Task: estimate the DFT-LDA result for stannite-type Cu2CdSnS4.
Answer: enthalpy of formation -0.5 eV/atom

Q: What does rev-vdW-DF2 give for LaHf2Zn3In6 (C2/m)?
A: The enthalpy of formation is -0.2 eV/atom.

Q: What does r²SCAN+rVV10 give for Au2AgCu (Immm) (remark: doubtful: it includes the strain energy of another functional's geometry)?
A: The enthalpy of formation is 0.0 eV/atom.

Q: What does SevenNet-l3i5 (machine-learned potential) give for monoclinic MnNiP4 (#10)?
A: The enthalpy of formation is -0.5 eV/atom.

Task: estimate the BLYP result for trigonal Hf6N2O (#162) (remark: doubtful: it includes the strain energy of another functional's geometry).
Answer: enthalpy of formation -1.4 eV/atom

Measurements on AlPO4 (phase not stated) find a formation enthalpy of -1733.8 kJ/mol (single crystal, 298 K).
Task: estimate the DFT (PBEsol) result for monoclinic AlPO4 (#4).
Answer: enthalpy of formation -2.7 eV/atom

Q: What does r2SCAN meta-GGA give for orthorhombic BaSrBeAs2 (#36)?
A: The enthalpy of formation is -1.1 eV/atom.

Task: estimate the SCAN+rVV10 result for monoclinic Mg2Nb2O7 (#12) (remark: doubtful: it includes the strain energy of another functional's geometry).
Answer: enthalpy of formation -3.0 eV/atom

Task: estimate the PET-OMat-S (machine-learned potential) result for trigonal SnReS3Se (#156) (remark: doubtful: it includes the strain energy of another functional's geometry).
Answer: enthalpy of formation -0.1 eV/atom

Task: estimate the DFT-LDA result for ScTiIr (P-62m).
Answer: enthalpy of formation -0.7 eV/atom

Q: What does WC give for tetragonal GePtO4 (#109) (remark: doubtful: it includes the strain energy of another functional's geometry)?
A: The enthalpy of formation is -1.1 eV/atom.

Task: estimate the OFR2 result for In5Ga2Sb3As4 (R3m) (remark: doubtful: it includes the strain energy of another functional's geometry).
Answer: enthalpy of formation -0.2 eV/atom

Q: What does OFR2 give for tetragonal SrCa2Zn (#123)?
A: The enthalpy of formation is -0.1 eV/atom.

Q: What does SevenNet-l3i5 (machine-learned potential) give for La2YCl3 (C2/m) (remark: doubtful: it includes the strain energy of another functional's geometry)?
A: The enthalpy of formation is -1.5 eV/atom.

Task: estimate the DFT (PBEsol) result for orthorhombic Zr2VB4 (#71).
Answer: enthalpy of formation -0.7 eV/atom

Q: What does r2SCAN meta-GGA give for orthorhombic K2V2Br5Cl (#38) (remark: not the ground state)?
A: The enthalpy of formation is -1.7 eV/atom.

Task: estimate the PBEsol+D3(BJ) result for monoclinic K3AgAu2Cl6 (#12) (remark: doubtful: it includes the strain energy of another functional's geometry).
Answer: enthalpy of formation -1.1 eV/atom

Task: estimate the r2SCAN meta-GGA result for Ga2SSe2 (Cm).
Answer: enthalpy of formation -0.7 eV/atom

Q: What does optB88-vdW give for tetragonal Ag2GaBS4 (#82) (remark: doubtful: it includes the strain energy of another functional's geometry)?
A: The enthalpy of formation is -0.5 eV/atom.

Task: estimate the RPA@r²SCAN result for tetragonal Ti2Te (#139).
Answer: enthalpy of formation -0.5 eV/atom

Task: estimate the HSE06 hybrid DFT result for trigonal Ti2MoC2Si (#156).
Answer: enthalpy of formation -0.7 eV/atom

Task: estimate the TM result for tetragonal HfPdCu (#129).
Answer: enthalpy of formation -0.5 eV/atom

Task: estimate the OFR2 result for SrPtSi3 (I4mm).
Answer: enthalpy of formation -0.7 eV/atom

Task: estimate the HSE06 hybrid DFT result for InGaB3N5 (Cm) (remark: doubtful: it includes the strain energy of another functional's geometry).
Answer: enthalpy of formation -0.4 eV/atom

Task: estimate the OFR2 result for orthorhombic La4Se3O4 (#38).
Answer: enthalpy of formation -3.0 eV/atom

Q: What does DFT-LDA give for MgCu2SiSSe3 (Cm)?
A: The enthalpy of formation is -0.6 eV/atom.

Q: What does optB88-vdW give for trigonal NbRuC (#156) (remark: doubtful: it includes the strain energy of another functional's geometry)?
A: The enthalpy of formation is -0.1 eV/atom.

Task: estimate the MACE-MPA-0 (machine-learned potential) result for Ga5As2Sb3 (R-3m).
Answer: enthalpy of formation 0.0 eV/atom

Q: What does DFT-LDA give for ScAgTe2 (P-3m1)?
A: The enthalpy of formation is -0.8 eV/atom.

Task: estimate the PET-OMAD-S (machine-learned potential) result for cubic AlLaAgIn (#216).
Answer: enthalpy of formation -0.2 eV/atom

Q: What does vdW-DF2 give for cubic Mg3GaN (#221)?
A: The enthalpy of formation is -0.5 eV/atom.

Task: estimate the rVV10 result for monoclinic GeTiO3 (#11).
Answer: enthalpy of formation -2.4 eV/atom